When a Si atom (bonded to 2 O at 1.60 to 1.61 Å, 1 Cl at 2.03 Å and 1 Si at 2.32 Å; bonded to the added Cl; 1.3 Å into the amorphous SiO2 from the interface) at a Si dangling bond (backed by two O and one Si) with added Cl (charge 0; 1.8 Å into the amorphous SiO2 from the interface) in a stack of SiO2/Si(110) is calculated with HSE06 ΔSCF (remark: atoms' shifts narrowly missed their lab check; one small model of the interface; the frozen core made Si's shifts 12% too large in test molecules), the Si 2p CLS vs. the same atom with the defect absent is 0.64 eV.
We ran PBEsol ΔSCF on HSE06 geometries on a Si atom (bonded to 3 O at 1.57 to 1.67 Å and 1 N at 1.80 Å; 2.1 Å from the defect's centre; 1.1 Å into the amorphous SiO2 from the interface at the N face (000-1) of GaN) at an O vacancy (charge +2; 1.3 Å into the amorphous SiO2 from the interface at the N face (000-1) of GaN) in a stack of GaN with SiO2 films on its polar faces (remark: atoms' shifts narrowly missed their lab check; one small model of the interface; includes a wider rearrangement of the stack; the frozen core made Si's shifts 12% too large in test molecules) and found that its E_B − ⟨E_B⟩ for Si 2p (average taken inside the amorphous SiO2 without the defect) is 0.04 eV, its silicon 2p chemical shift excluding final-state screening, referred to the average photoemission line inside the amorphous SiO2 film without the defect is 0.64 eV and its total minus initial-state Si 2p BE shift, both measured from the mean line inside the amorphous SiO2 with the defect absent is -0.60 eV.
We ran PBEsol ΔSCF on HSE06 geometries on a Si atom (bonded to 4 N at 1.66 to 1.74 Å; 3.1 Å from the defect's centre; 6.8 Å into the amorphous Si3N4 from the other interface) at an N vacancy (charge -3; 4.6 Å into the amorphous Si3N4 from the interface) in a stack of SiO2 over Si3N4 (remark: atoms' shifts narrowly missed their lab check; one small model of the interface; atoms move off their sites; the frozen core made Si's shifts 12% too large in test molecules) and found that its E_B − ⟨E_B⟩ for Si 2p (average taken inside the amorphous Si3N4 without the defect) is -2.31 eV, its silicon 2p chemical shift excluding final-state screening, referred to the average photoemission line inside the amorphous Si3N4 film without the defect is -2.29 eV and its total minus initial-state Si 2p BE shift, both measured from the mean line inside the amorphous Si3N4 with the defect absent is -0.02 eV.
We ran PBEsol ΔSCF on HSE06 geometries on a Si atom (bonded to 3 O at 1.62 to 1.65 Å and 1 Si at 2.58 Å; 1.3 Å from the defect's centre; 1.2 Å into the amorphous SiO2 from the interface) at an O vacancy (charge 0; 0.7 Å into the amorphous SiO2 from the interface) in a stack of SiO2 on Si0.5Ge0.5(001) pseudomorphic to Si (remark: atoms' shifts narrowly missed their lab check; one small model of the interface; the alloy is an ordered stand-in; the frozen core made Si's shifts 12% too large in test molecules; includes this model's interface dipole) and found that its ΔBE(Si 2p) vs. the interior average of defect-free Si0.5Ge0.5 is 2.62 eV, its initial-state component of the Si 2p binding-energy shift, referenced to the average peak position inside the pristine Si0.5Ge0.5 is 1.61 eV and its screening part of ΔBE(Si 2p) vs. avg. BE inside defect-free Si0.5Ge0.5 is 1.01 eV.
When a Si atom (bonded to 1 H at 1.79 Å and 3 C at 1.83 to 1.86 Å; bonded to the added H; 3.9 Å into the 4H-SiC from the interface) at interstitial H (charge +1; 3.3 Å into the 4H-SiC from the interface) in a stack of SiO2 (nitrided) on SiC (4H polytype, (11-20) plane) is calculated with HSE06 ΔSCF (remark: atoms' shifts narrowly missed their lab check; one small model of the interface; the frozen core made Si's shifts 12% too large in test molecules), the Si 2p CLS vs. the same atom with the defect absent is 1.16 eV.
We ran PBEsol ΔSCF on HSE06 geometries on a Si atom (bonded to 4 O at 1.59 to 1.82 Å; 2.9 Å from the defect's centre; 6.1 Å into the amorphous SiO2 from the other interface) at an O vacancy (charge +2; 4.6 Å into the amorphous SiO2 from the interface) in a stack of (100)-oriented orthorhombic Hf0.5Zr0.5O2 on amorphous SiO2 (remark: atoms' shifts narrowly missed their lab check; one small model of the interface; the alloy is an ordered stand-in; atoms move off their sites; the frozen core made Si's shifts 12% too large in test molecules; not converged with the cell's size) and found that its E_B − ⟨E_B⟩ for Si 2p (average taken inside the amorphous SiO2 without the defect) is 1.42 eV and its silicon 2p chemical shift excluding final-state screening, referred to the average photoemission line inside the amorphous SiO2 film without the defect is 1.47 eV.
We ran PBEsol ΔSCF on r2SCAN geometries on Sc on Si's site next to a vacancy of C in 4H-SiC (P63mc) (4H polytype, charge +1, on the C site with 4 Si at 1.88 to 1.90 Å and the Si site with 4 C at 1.88 to 1.89 Å, atom: Si with 3 C at 1.83 to 1.86 Å, 2.0 Å from the defect) (remark: such values missed their lab check; the frozen core may make Si's shifts 10 to 20% too large) and found that its Si 2p XPS chemical shift vs. the equivalent site in the defect-free crystal is 0.53 eV and its Si 2p XPS chemical shift vs. the mean of all silicon sites in the defect-free crystal is 0.51 eV.
When a Si atom (bonded to 1 O at 1.87 Å and 3 Si at 2.34 to 2.38 Å; 2.5 Å from the defect's centre; 0.8 Å into the Si0.75Ge0.25 from the interface) at interstitial H (charge +1; 1.2 Å into the amorphous SiO2 from the interface) in a stack of SiO2 on Si0.75Ge0.25(110) pseudomorphic to Si is calculated with r2SCAN ΔSCF on HSE06 geometries (remark: atoms' shifts narrowly missed their lab check; one small model of the interface; the frozen core made Si's shifts 12% too large in test molecules), the ΔBE(Si 2p) vs. the interior average of defect-free Si0.75Ge0.25 is 1.55 eV.
When a La_Zr-v_O pair in zircon (ZrSiO4) (charge +1, atom: Si with 4 O at 1.60 to 1.75 Å, 2.5 Å from the defect) is calculated with PBEsol ΔSCF on r2SCAN geometries (remark: such values missed their lab check; the frozen core may make Si's shifts 10 to 20% too large), the Si 2p XPS chemical shift relative to the defect-free host is 0.66 eV.
We ran r2SCAN ΔSCF on HSE06 geometries on a Si atom (bonded to 1 H at 1.47 Å, 1 O at 1.66 Å and 2 N at 1.70 to 1.71 Å; 2.1 Å from the defect's centre; 3.5 Å into the amorphous Si2N2O from the interface) at an N vacancy (charge 0; spin moment 1 μB; 2.7 Å into the amorphous Si2N2O from the interface) in a stack of Si2N2O/Si(001) (remark: atoms' shifts narrowly missed their lab check; one small model of the interface; the mean of any spin-split line; atoms move off their sites; the frozen core made Si's shifts 12% too large in test molecules; includes this model's interface dipole) and found that its Si 2p binding energy minus its mean over interior atoms of the silicon without the defect is 2.55 eV.
When a Si atom (bonded to 3 Si at 2.35 to 2.42 Å; 2.1 Å from the defect's centre; 2.0 Å into the Si from the interface) at a Si vacancy (charge -2; 3.4 Å into the Si from the interface) in a stack of pseudomorphic Si0.5Ge0.5 on Si(001) is calculated with HSE06 ΔSCF (remark: atoms' shifts narrowly missed their lab check; one small model of the interface; the frozen core made Si's shifts 12% too large in test molecules; includes this model's interface dipole), the ΔBE(Si 2p) vs. the interior average of defect-free Si0.5Ge0.5 is -0.92 eV.
We ran HSE06 ΔSCF on r2SCAN geometries on an Au_Si-Li_i pair in c-Si (charge -2, atom: Si with 3 Si at 2.33 to 2.36 Å, 1 Au at 2.40 Å and 1 Li at 2.69 Å, 2.4 Å from the defect) (remark: such values missed their lab check; one k-point can split like atoms by about 0.3 eV; the frozen core may make Si's shifts 10 to 20% too large) and found that its Si 2p XPS chemical shift relative to the defect-free host is -1.15 eV.
When a Si atom (bonded to 3 N at 1.71 to 1.75 Å; 1.8 Å from the defect's centre; 1.6 Å into the amorphous Si3N4 from the interface at the metal face (0001) of Al0.25Ga0.75N) at an N vacancy (charge +1; 1.2 Å into the amorphous Si3N4 from the interface at the metal face (0001) of Al0.25Ga0.75N) in a stack of Si3N4 on the polar faces of Al0.25Ga0.75N is calculated with r2SCAN ΔSCF on HSE06 geometries (remark: atoms' shifts narrowly missed their lab check; one small model of the interface; the frozen core made Si's shifts 12% too large in test molecules), the E_B − ⟨E_B⟩ for Si 2p (average taken inside the amorphous Si3N4 without the defect) is -0.07 eV.
When a Si atom (bonded to 1 O at 1.63 Å, 1 S at 1.99 Å and 2 Ge at 2.45 to 2.46 Å; bonded to the added S; 0.1 Å into the Si0.75Ge0.25 from the Si0.75Ge0.25/SiO2 interface at the channel's lower face) at a Si dangling bond (backed by two Ge and one O) with added S (charge 0; spin moment 1 μB; 0.8 Å into the amorphous SiO2 from the Si0.75Ge0.25/SiO2 interface at the channel's lower face) in a stack of HfO2/SiO2 on Si0.75Ge0.25(001) strained to Si is calculated with HSE06 ΔSCF (remark: atoms' shifts narrowly missed their lab check; one small model of the interface; the alloy is an ordered stand-in; the mean of any spin-split line; includes a move of the unpaired electrons, which photoemission may not show; the frozen core made Si's shifts 12% too large in test molecules), the Si 2p CLS vs. the same atom with the defect absent is -0.53 eV.
When a Si atom (bonded to 4 O at 1.60 to 1.67 Å; 2.3 Å from the defect's centre; 1.7 Å into the amorphous SiO2 from the interface) at interstitial H (charge +1; 1.4 Å into the amorphous SiO2 from the interface) in a stack of (100)-oriented orthorhombic HfO2 on amorphous SiO2 is calculated with PBEsol ΔSCF on HSE06 geometries (remark: atoms' shifts narrowly missed their lab check; one small model of the interface; the frozen core made Si's shifts 12% too large in test molecules), the E_B − ⟨E_B⟩ for Si 2p (average taken inside the amorphous SiO2 without the defect) is 0.45 eV, the silicon 2p chemical shift excluding final-state screening, referred to the average photoemission line inside the amorphous SiO2 film without the defect is 0.83 eV and the total minus initial-state Si 2p BE shift, both measured from the mean line inside the amorphous SiO2 with the defect absent is -0.38 eV.
We ran r2SCAN ΔSCF on HSE06 geometries on a Si atom (bonded to 3 O at 1.59 to 1.64 Å and 1 F at 1.62 Å; bonded to the added F; 0.5 Å into the amorphous SiO2 from the interface) at an O vacancy with added H and F (charge +2; 0.9 Å into the amorphous InGaZnO4 from the interface) in a stack of a-SiO2 on a-InGaZnO4 (model 2) (remark: atoms' shifts narrowly missed their lab check; one small model of the interface; the frozen core made Si's shifts 12% too large in test molecules) and found that its Si 2p CLS vs. the same atom with the defect absent is 1.66 eV.